First-principles data

gaseous NbCl4, name: niobium tetrachloride by binary-encounter-Bethe (BEB) theory on G0W0 levels//ωB97X-D3(BJ) (remark: not checked against measurements) → Maxwellian EII rate coefficient at kT_e = 2 eV 4e-16 m³/s, Maxwellian EII rate coefficient at kT_e = 3 eV 3.5e-15 m³/s, Maxwellian EII rate coefficient at kT_e = 5 eV 2.4e-14 m³/s, Maxwellian EII rate coefficient at kT_e = 10 eV 1.3e-13 m³/s
gaseous InOF, name: fluorooxoindium by binary-encounter-Bethe (BEB) theory on G0W0 levels//ωB97X-D3(BJ) (remark: not checked against measurements) → Maxwellian EII rate coefficient at kT_e = 2 eV 1.7e-16 m³/s, Maxwellian EII rate coefficient at kT_e = 3 eV 1.3e-15 m³/s, Maxwellian EII rate coefficient at kT_e = 5 eV 8.5e-15 m³/s, Maxwellian EII rate coefficient at kT_e = 10 eV 4.4e-14 m³/s
gaseous GaMeI, name: iodo(methyl)gallium by binary-encounter-Bethe (BEB) theory on G0W0 levels//ωB97X-D3(BJ) (remark: not checked against measurements) → Maxwellian EII rate coefficient at kT_e = 2 eV 8.2e-16 m³/s, Maxwellian EII rate coefficient at kT_e = 3 eV 5.2e-15 m³/s, Maxwellian EII rate coefficient at kT_e = 5 eV 2.6e-14 m³/s, Maxwellian EII rate coefficient at kT_e = 10 eV 1.1e-13 m³/s
gaseous Fe(C6H6)(C4H6), name: (benzene)(butadiene)iron by binary-encounter-Bethe (BEB) theory on Hartree-Fock orbitals with an ωB97M-V threshold (remark: not checked against measurements; its ionization threshold is unsure) → Maxwellian EII rate coefficient at kT_e = 2 eV 2.6e-15 m³/s, Maxwellian EII rate coefficient at kT_e = 3 eV 1.2e-14 m³/s, Maxwellian EII rate coefficient at kT_e = 5 eV 5e-14 m³/s, Maxwellian EII rate coefficient at kT_e = 10 eV 2.1e-13 m³/s
gaseous RuO4, name: ruthenium tetroxide by binary-encounter-Bethe (BEB) theory on G0W0 levels//ωB97X-D3(BJ) (remark: not checked against measurements) → Maxwellian EII rate coefficient at kT_e = 2 eV 7.4e-17 m³/s, Maxwellian EII rate coefficient at kT_e = 3 eV 9.1e-16 m³/s, Maxwellian EII rate coefficient at kT_e = 5 eV 8e-15 m³/s, Maxwellian EII rate coefficient at kT_e = 10 eV 5.2e-14 m³/s
gaseous CdCl, name: cadmium monochloride by binary-encounter-Bethe (BEB) theory on G0W0 levels//ωB97X-D3(BJ) (remark: not checked against measurements) → Maxwellian EII rate coefficient at kT_e = 2 eV 3.9e-16 m³/s, Maxwellian EII rate coefficient at kT_e = 3 eV 2.7e-15 m³/s, Maxwellian EII rate coefficient at kT_e = 5 eV 1.5e-14 m³/s, Maxwellian EII rate coefficient at kT_e = 10 eV 6.8e-14 m³/s
gaseous CrOCl2, name: dichlorooxochromium by binary-encounter-Bethe (BEB) theory on G0W0 levels//ωB97X-D3(BJ) (remark: not checked against measurements) → Maxwellian EII rate coefficient at kT_e = 2 eV 1.6e-16 m³/s, Maxwellian EII rate coefficient at kT_e = 3 eV 1.7e-15 m³/s, Maxwellian EII rate coefficient at kT_e = 5 eV 1.3e-14 m³/s, Maxwellian EII rate coefficient at kT_e = 10 eV 7.2e-14 m³/s
gaseous Ti(NMe2)2(OH)2, name: bis(dimethylamido)dihydroxotitanium by binary-encounter-Bethe (BEB) theory on G0W0 levels//ωB97X-D3(BJ) (remark: not checked against measurements) → Maxwellian EII rate coefficient at kT_e = 2 eV 8.2e-16 m³/s, Maxwellian EII rate coefficient at kT_e = 3 eV 5.8e-15 m³/s, Maxwellian EII rate coefficient at kT_e = 5 eV 3.5e-14 m³/s, Maxwellian EII rate coefficient at kT_e = 10 eV 1.8e-13 m³/s
gaseous Mo(MeCp)2, name: bis(methylcyclopentadienyl)molybdenum by binary-encounter-Bethe (BEB) theory on G0W0 levels//ωB97X-D3(BJ) (remark: not checked against measurements) → Maxwellian EII rate coefficient at kT_e = 2 eV 3.7e-15 m³/s, Maxwellian EII rate coefficient at kT_e = 3 eV 1.7e-14 m³/s, Maxwellian EII rate coefficient at kT_e = 5 eV 7.8e-14 m³/s, Maxwellian EII rate coefficient at kT_e = 10 eV 3.2e-13 m³/s
gaseous Zr(MeCp)2(OMe), name: methoxobis(methylcyclopentadienyl)zirconium by binary-encounter-Bethe (BEB) theory on G0W0 levels//ωB97X-D3(BJ) (remark: not checked against measurements) → Maxwellian EII rate coefficient at kT_e = 2 eV 3.1e-15 m³/s, Maxwellian EII rate coefficient at kT_e = 3 eV 1.5e-14 m³/s, Maxwellian EII rate coefficient at kT_e = 5 eV 7.4e-14 m³/s, Maxwellian EII rate coefficient at kT_e = 10 eV 3.2e-13 m³/s
gaseous TaCl(OMe), name: chloro(methoxo)tantalum by binary-encounter-Bethe (BEB) theory on G0W0 levels//ωB97X-D3(BJ) (remark: not checked against measurements; a ground state's spin is unsure; spin-contaminated) → Maxwellian EII rate coefficient at kT_e = 2 eV 1.2e-15 m³/s, Maxwellian EII rate coefficient at kT_e = 3 eV 6.3e-15 m³/s, Maxwellian EII rate coefficient at kT_e = 5 eV 2.9e-14 m³/s, Maxwellian EII rate coefficient at kT_e = 10 eV 1.2e-13 m³/s
gaseous CoCl2(PH3), name: dichloro(phosphine)cobalt by binary-encounter-Bethe (BEB) theory on G0W0 levels//ωB97X-D3(BJ) (remark: not checked against measurements) → Maxwellian EII rate coefficient at kT_e = 2 eV 3.4e-16 m³/s, Maxwellian EII rate coefficient at kT_e = 3 eV 2.9e-15 m³/s, Maxwellian EII rate coefficient at kT_e = 5 eV 1.9e-14 m³/s, Maxwellian EII rate coefficient at kT_e = 10 eV 1e-13 m³/s